DFT (r2SCAN) run on HfSc2YN4 (space group P2/m, No. 10) finished: wavelength (dip in reflectance) = 640 nm, reflectance (dip in reflectance) = 1 %
r2SCAN+rVV10 run on Pt2KTe3 (space group R-3m, No. 166) finished: hole mass (in the ab plane) = 0.59 m_e, hole mass (along c) = 0.49 m_e
r2SCAN+rVV10 shifted to the HSE06 gap run on MgGe2Te3 (space group Immm, No. 71) finished: calculated onset above band gap = 0.54 eV, onset of direct absorption at 10 per μm = 1.14 eV, direct absorption at 589 nm = 73 per μm, efficiency of an ideal solar cell 0.5 μm thick by direct absorption = 8.6 %
DFT (r2SCAN) run on PtRh6Co (space group C2/m, No. 12) finished: states at the Fermi level = 1.23 per eV per atom
r2SCAN+rVV10 run on OsY7Br12 (space group R-3, No. 148) finished: plasma frequency = 0.72 eV, rms Fermi velocity = 1.93 ×10⁵ m/s, resistivity times mean free path = 186 ×10⁻¹⁶ Ω m², lowest plasma frequency = 0.58 eV, highest plasma frequency = 0.78 eV, resistivity times mean free path along best axis = 160 ×10⁻¹⁶ Ω m²
r2SCAN+rVV10 run on W3Te4Se2 (space group P-6m2, No. 187) finished: electron density of states mass = 1.1 m_e, effective density of conduction states at 300 K = 3e+19 per cm³, distance to the next conduction band = 0.96 eV, hole mass = 0.77 m_e, hole density of states mass = 1.4 m_e, effective density of valence states at 300 K = 4.1e+19 per cm³
DFT (r2SCAN) run on Y2PdPt3Al4 (space group P-4m2) finished: bulk modulus = 131 GPa
r2SCAN+rVV10 run on Hg2CuRb3Cl8 (space group P-3m1, No. 164) finished: nearest neighbours (Hg–Cl) = 2.40 Å, nearest neighbours (Cu–Cl) = 2.47 Å, nearest neighbours (Rb–Cl) = 3.10 Å
r2SCAN + SOC run on niobium(V) oxide (Nb2O5) (space group C2, No. 5) finished: valence spin splitting = 0.00 meV, conduction spin splitting = 1 meV, conduction spin splitting coefficient α = 0.06 eV Å
hybrid DFT (HSE06) run on thallium tetrachlorozincate (Tl2ZnCl4) (space group P2_1/m, No. 11) finished: calculated least direct gap = 4.60 eV, calculated band gap with spin-orbit coupling = 4.24 eV, calculated least direct gap with spin-orbit coupling = 4.32 eV
r2SCAN+rVV10 run on AuBiTe (space group P3m1, No. 156) finished: permittivity at 633 nm (ε1) = -33, permittivity at 633 nm (ε2) = 26
r2SCAN+rVV10 run on In2HfS3 (space group P21/m) finished: states at the Fermi level = 0.019 per eV per atom